compound  space group  theory  B0 [GPa]
orthorhombic Br₅CK₂OOs  Pnma  r²SCAN+rVV10  17
tetragonal BeCdTe₂  P4̄m2  r²SCAN+rVV10  50
tetragonal Ag₂BaSn₂  I4/mmm  DFT (r2SCAN)  52
Sr2AuN  R3m  DFT (r2SCAN)  48
orthorhombic Ag₅AlMg₆  Immm  DFT (r2SCAN)  68
La2P3N7  C2/c  DFT (r2SCAN)  168
orthorhombic Mo₄VW  Cmmm  DFT (r2SCAN)  270
monoclinic NaC₂O₃N₂H₃  P2₁/m  DFT (r2SCAN)  32
tetragonal AgCu₄Sc₅  P4/mmm  DFT (r2SCAN)  95
monoclinic Ni₃Sn₄  C2/m  DFT (r2SCAN)  113
orthorhombic La₂Sb₃Y  Immm  r²SCAN+rVV10  60
rhombohedral CoGa₄Rh₂  R3̄m  DFT (r2SCAN)  157